Calculated properties

HSE06 hybrid DFT gives an interstitial nitrogen atom (N_i) in α-quartz SiO2 (remark: a lower state may be missing; this method missed its lab check on levels) an E_ZPL (hole capture, initial charge -1) of 4.76 eV, a relaxation energy for hole capture in charge state -1 of 2.46 eV, a ⟨ħω⟩ (h⁺ capture, initial q = -1) of 84 meV, a classical barrier for nonradiative hole capture in charge state -1 of 0.54 eV, a vertical emission energy for radiative hole capture by the -1 state of 2.31 eV and a full width at half maximum of the emission band at 300 K for hole capture at charge -1 of 1.11 eV. r²SCAN + Boltzmann transport with a constant mean free path predicts that AgBi6S9 [C2/m] (r2SCAN-optimized geometry with lattice parameters b < a < c) (remark: this method missed its lab check; without dispersion, so weakly bound layers or chains may lie too far apart; a component's sign depends on the scattering that is assumed; so anisotropic that a polycrystal's value can lie far from the mean; numerically unsure, as it hardly conducts in one direction) has an ordinary RH at 295 K (low-field limit, directional average, negative if electron-like) of -74.4 ×10⁻¹⁰ m³/C. PBE0-D3(BJ)/SMD//B3LYP-D4 with 12 explicit outer waters predicts that the displacement of 2 H2O from aqueous [In(H2O)6]³⁺ by one C5HF6O2⁻ anion to form [In(C5HF6O2)(H2O)4]²⁺ (ligand, in any protonation state: hexafluoroacetylacetonate) (remark: the same calculation in ωB97M-V/SMD missed its lab check; the method's mean absolute error on like measurements is 2.2 log units) has a log₁₀ K_bind (25 °C) of 5.9. r²SCAN+rVV10 gives Mo(C6H6)2 adsorbed on hydroxylated monoclinic ZrO2(-111), with 4.5 bridging OH per nm² (1.33 nm² cell) a Δμz of the cell on adsorption, with z along the outward normal and positive meaning positive end outward of 0.24 e Å, a ZPE correction to the adsorption energy of 0.02 eV and a ΔS_ads (harmonic, 250 °C, 1 bar) of -162 J/(mol K). transition-state theory on rev-vdW-DF2//r²SCAN+rVV10 gives the reaction O-H* + MoO2Cl2 → O-MoO2Cl* + HCl at a full inhibitor layer of (dimethylamino)trimethylsilane (bound by SiMe3(NMe2) + H* → SiC3H9* + C2H7N; 2.0 per nm²) on β-Si3N4(0001) with 6.0 × 10¹⁴ cm⁻² OH and 6.0 × 10¹⁴ cm⁻² NH (1.50 nm² supercell, gas pressure 10 Pa) (remark: not checked against measurements; from a constrained structure, not a true saddle; the slab has a lower form; with estimated vibrations) an Arrhenius activation energy of the surface reaction starting from the adsorbed state at 400 °C of 1.20 eV, a log10 of the rate constant from the adsorbed state in s⁻¹ at 400 °C of 3.3 and a log10 of the reaction probability per surface collision at 400 °C of -12.0. LAK on r²SCAN geometries predicts that an O atom (bonded to 2 In and 2 Ga; 2.79 Å from the defect) at an O vacancy (charge 0; the missing O was bonded to 2 In and 1 Ga; nearest metals In at 1.7 Å, In at 2.1 Å, Ga at 2.4 Å, Ga at 3.1 Å and Ga at 3.4 Å) in melt-quenched amorphous InGaZnO4 (quench rate 270 K/ps) (remark: such values missed their lab check; a learned potential made the glass; the structure isn't a minimum in HSE06) has an electric quadrupole coupling constant C_Q of the O-17 nucleus of 1.96 MHz. HSE06 ΔSCF predicts that an O atom (bonded to 2 Si at 1.62 Å with an angle of 151°; 2.7 Å into the amorphous SiO2 from the Si/SiO2 interface at the channel's upper face) in a stack of La-incorporated HfO2/SiO2 on Si(001) (remark: atoms' shifts narrowly missed their lab check; one small model of the interface) has an O 1s binding energy shift with respect to the average peak position within the amorphous SiO2 on the upper surface of the channel of -0.08 eV. r²SCAN+rVV10 gives a polar o-phase (Pca21) HfO2 (010) film with 4 layers of metal ions and vacuum on both sides (uncapped clean surfaces, c-axis polar) (remark: not checked against measurements; it may have no barrier to the lower form; only metastable; the k-mesh can miss a band edge) an EA (bulk band edge, mean of both faces) of 2.84 eV. ωB97X-D3(BJ) predicts that gaseous CrCp2 (name: bis(cyclopentadienyl)chromium) has a stockholder (Hirshfeld) charge on Cr of 0.36 e, a charge on each cyclopentadienyl moiety by Hirshfeld partitioning of -0.18 e, a Hirshfeld ρs(Cr) of 1.86 and a Hirshfeld spin population on each cyclopentadienyl ligand of 0.07. transition-state theory on optB88-vdW//r²SCAN+rVV10 gives HfCl4 adsorbed on a full inhibitor layer of (dimethylamino)trimethylsilane (bound by SiMe3(NMe2) → SiC5H14N* + ½ H2; 1.9 per nm²), less one molecule per cell, on pristine Ru(0001) (simulation cell cross-section 1.57 nm²) (remark: not checked against measurements; with estimated vibrations) an Arrhenius activation energy of molecular desorption at 250 °C of 2.66 eV, a log10 k_des (k_des in s⁻¹) for desorption of the intact molecule at 150 °C of -14.1, a log10 k_des (k_des in s⁻¹) for desorption of the intact molecule at 250 °C of -8.0 and a log10 k_des (k_des in s⁻¹) for desorption of the intact molecule at 350 °C of -3.9. HSE06 ΔSCF on r²SCAN geometries gives a complex of nitrogen replacing carbon and the carbon vacancy (N_C–V_C) in 4H-SiC (4H polytype, charge +1, on the C site with 4 Si at 1.89 Å and the C site with 4 Si at 1.88 to 1.90 Å, atom: C with 4 Si at 1.88 to 1.97 Å, 2.9 Å from the defect) (remark: such values missed their lab check) a C 1s core-level shift relative to the same site in the perfect crystal of 0.81 eV and a C 1s core-level shift with respect to the site-averaged pristine bulk value of 0.83 eV. r²SCAN+rVV10 predicts that In(NMe2)3 adsorbed on hydroxylated bixbyite In2O3(111), with 3.4 bridging OH per nm² (not dissociated, surface concentration 0.56E14 cm-2) (remark: not checked against measurements; counts from the monomer, though the vapour can be largely dimers; at best metastable, as a reacted form is lower in r2SCAN+rVV10; a bond of the surface opens) has an adsorption energy (negative if bound) of -3.32 eV. r²SCAN+rVV10 gives single Mg atom on a freestanding h-BN monolayer with a tetravacancy made by removing one nitrogen atom and its three nearest neighbours (remark: not checked against measurements; the atom falls into the opening, which then holds it; leaving the opening costs more) an out-of-plane migration barrier through the layer from the landing site of 0.00 eV. r²SCAN+rVV10 gives one Cr atom on free-standing monolayer h-BN with a four-atom hole (one B and its three neighbours) (remark: this method missed its lab check) an adsorption energy at the most stable site, relative to the isolated atom (positive = bound) of 1.57 eV, an energy of the Cr atom at its global minimum site, bulk Cr as reference of 2.17 eV and an energy change from an adatom on the pristine sheet to the most stable site of -1.32 eV. GGA-PBEsol gives a cluster of 2 Ru atoms on the bare RuO2(110) surface (energetically preferred 3D or upright adsorption geometry) (remark: the slab's magnetism may be an artefact) a r_min(Ru-Ru) within the cluster of 2.05 angstrom, a distance to the nearest surface O atom of 1.93 angstrom, a Σq_Bader over the cluster atoms of 0.76 e, a total Hirshfeld spin moment of the cluster of 1.7 Bohr magnetons and a cluster–support adhesion energy, E_adh (gas-phase cluster fixed in the adsorbed geometry as reference, positive for binding) of 3.82 eV. r²SCAN on r²SCAN+rVV10 geometries predicts that a Hf atom (in Cl3Hf; bonded to 3 Cl, and to 2 O of the surface) of reacted HfCl4 (split into Cl3Hf (on Al and O) and Cl (on Al)) on clean a-Al2O3 slab (adsorbed at a surface density of 0.90 × 10¹⁴ per cm²) (remark: one small patch, and a learned potential made the glass; other products may be lower) has an initial-state Bader charge of Hf (no core hole) of 2.43 e, an atoms-in-molecules (AIM) charge on Hf with the core vacancy present and its charge counted of 2.48 e and a screening electrons gained by the adsorbate with the core hole (Bader count, which overstates charge transfer) of 0.36. r2SCAN meta-GGA predicts that an O atom (bonded to 2 Ga and 1 Zn; 2.44 Å from the defect) at interstitial H (charge -1; as a hydroxyl; nearest metals Ga at 2.5 Å, Ga at 2.5 Å, Zn at 2.6 Å, Zn at 2.7 Å and Ga at 3.1 Å) in a-Ga-Zn-O (cation ratio Ga:Zn = 2:1) (remark: such values missed their lab check; a learned potential made the glass; metals trap two of the electrons, and in HSE06 such forms are almost never as stable as charge +1; includes a lasting rearrangement of the glass) has an electric quadrupole coupling constant C_Q of the O-17 nucleus of 5.07 MHz and an asymmetry parameter of the nuclear quadrupole interaction of 0.40. harmonic transition-state theory on optB88-vdW//rev-vdW-DF2 gives the reaction Sc(acac)* → Sc* + acac* on Sc/Si-terminated ScSi(010) (axes c < a < b) (acac: acetylacetonate) (remark: the same calculation in rev-vdW-DF2 missed its lab check on barriers; the program warned about an electronic state) a log10 of the rate constant of the forward reaction in s⁻¹ at 200 °C of -12.0, a log10 of the rate constant of the forward reaction in s⁻¹ at 300 °C of -7.4, a log10 of the rate constant of the forward reaction in s⁻¹ at 400 °C of -4.3 and a log10 of the backward rate constant in site⁻¹ s⁻¹ at 300 °C and unit coverages of 11.3. HSE06 hybrid DFT gives a vacancy of Si in HfSiO4 [I41/amd] (in its lowest form at each charge) (remark: the same atoms are lower as another defect; the supercell may bias an open shell's anisotropy; not checked against measurements) a ΔEf (q = 0) at a hydrostatic volume change ΔV/V0 = -1.5% of 85 meV, a ΔEf (q = 0) at a hydrostatic volume change ΔV/V0 = +1.5% of -114 meV, a strain-induced shift in formation energy under -2% in-plane biaxial strain on (001), charge state q = 0 of 140 meV, a strain-induced shift in formation energy under +2% in-plane biaxial strain on (001), charge state q = 0 of -287 meV, a change in defect formation energy at -1% strain under uniaxial stress along [100] for charge state 0, most favorable orientation of 29 meV and a change in defect formation energy at +1% strain under uniaxial stress along [100] for charge state 0, most favorable orientation of -73 meV. r²SCAN+rVV10 predicts that Sc-doped tetragonal (P42/nmc) HfO2 with Sc on 6.25% of cation sites and compensating vacancies on 1.56% of O sites (lattice-matched to the polar phase's (001) plane under -2% biaxial strain, own minimum-energy orientation, cation disorder from a single Hf30Sc2O63 SQS) (remark: not checked against measurements) has a tr(ε∞)/3 of 4.77. RPBE//rev-vdW-DF2 predicts that the reaction of adsorbed NH3 with adsorbed Cl to give adsorbed NH2 and adsorbed HCl on Mo(110) pre-covered with 8.9 Cl atoms per nm² (cell cross-section 1.12 nm^2) (remark: not checked against measurements; the layer rearranges into a higher form than its reference, and a lower one may exist) has a reaction energy relative to isolated adsorbed species, without coadsorbate interactions of -0.01 eV. detailed balance with unit sticking on optB88-vdW//rev-vdW-DF2 predicts that Al(N(CH3)2)Cl2 adsorbed on Al/Sc-terminated Al3Sc(111) (remark: the same calculation in rev-vdW-DF2 missed its lab check on binding energies) has a desorption rate constant at 200 °C, log10(k/s⁻¹) of -3.5, a desorption rate constant at 300 °C, log10(k/s⁻¹) of 0.2 and a desorption rate constant at 400 °C, log10(k/s⁻¹) of 2.8. HSE06 hybrid DFT gives interstitial O in amorphous In-Ga-O with an In/Ga atomic ratio of 1/5 (EF = Ec, μ = ½E(O2), O_a–O_b peroxo species when q = 0, r(O_a–Ga) = 1.91, 2.07 Å, r(O_b–Ga) = 1.98, 2.29 Å) (remark: a learned potential made the glass; not checked against measurements, and a related check on crystals missed; a single hole may be bound too weakly; one site in one model) a defect formation energy E^f[X^q] for q = -1 of 0.36 eV. scalar-relativistic r²SCAN gives a free pair of neutral bromine and zirconium atoms (energetically lowest electronic state obtained) an ε_HOMO(R = 0.7 Å) of -3.08 eV, an ε_HOMO(R = 0.8 Å) of -3.07 eV, an ε_HOMO(R = 0.9 Å) of -3.14 eV, an ε_HOMO(R = 1 Å) of -3.28 eV, an ε_HOMO(R = 1.1 Å) of -2.83 eV and an ε_HOMO(R = 1.2 Å) of -2.95 eV. BEEF-vdW on rev-vdW-DF2 geometries gives an ordered monolayer of the amine C6H7N (R-NH2 → RNH2*, R = phenyl) on clean tungsten (110) surface (2-molecule cell, 4.04 molecules/nm²) (remark: not checked against measurements) a ΔE_rxn per molecule (vs uncoated surface + gas, negative if favourable) of -0.64 eV and a work function Φ of the uncoated substrate of 5.07 eV. optB88-vdW//rev-vdW-DF2 predicts that Ta(CH3O)(NH) adsorbed on N-terminated ε-TaN(10-11) (remark: the same calculation in rev-vdW-DF2 missed its lab check) has an energy of formation from Ta(s), CH4(g), H2O(g), NH3(g) and H2(g) of -2.16 eV. r²SCAN+rVV10 gives a free-standing (011) film of 8 cation layers cut from polar orthorhombic (Pca21) Hf0.5Zr0.5O2 (polar axis c, Hf and Zr in alternate planes, 1×2 cell, with 1 × (F⁻ added on the positive face and O replaced by F on the negative face) per 75 Å² cell) (remark: not checked against measurements) an average Bader charge on the cations of cation plane 7, counting from the surface with positive polarization charge of 2.66 e and an average Bader charge on the cations of cation plane 8, counting from the surface with positive polarization charge of 2.62 e. ωB97X-D3(BJ) gives gaseous SbCl2Br⁺ (doublet, cation of: bromodichloroantimony) a zero-point vibrational energy of 0.092 eV. r2SCAN meta-GGA gives an O atom (bonded to 4 Zn at 1.89 to 2.40 Å) in amorphous In-Ga-Zn oxide (In:Ga:Zn = 1:1:2) (defect-free, quenched sample 2) (remark: such values missed their lab check; a learned potential made the glass) an electric quadrupole coupling constant C_Q of the O-17 nucleus of 1.06 MHz and an asymmetry parameter of the nuclear quadrupole interaction of 0.74. optB88-vdW//rev-vdW-DF2 gives dissociation of adsorbed CNH into adsorbed CN and an adsorbed H atom on Si-terminated IrSi(011) (axes b < a < c) (remark: not checked against measurements) a reaction energy relative to isolated adsorbed species, without coadsorbate interactions of 0.34 eV. HSE06 hybrid DFT predicts that an O vacancy holding one H in amorphous Ga-Zn oxide (Ga:Zn = 5:1) (mean over 5 sites with 2 Ga + 1 Zn around the site) (remark: a learned potential made the glass; not checked against measurements; leaves out levels buried in the valence band) has an occupied Kohn–Sham defect level relative to the CBM, q = -1 of -2.03 eV. r2SCAN meta-GGA gives Y2CdGe2 [P4/mbm] (cell and coordinates from the r²SCAN meta-GGA) a resistivity–mean free path product for transport along a, constant-λ approximation of 39.3 ×10⁻¹⁶ Ω m², a ρ₀λ product along c (constant mean free path approximation) of 21.3 ×10⁻¹⁶ Ω m² and a ratio λ/⟨σ⟩ of mean free path to direction-averaged conductivity (constant λ) of 30.7 ×10⁻¹⁶ Ω m².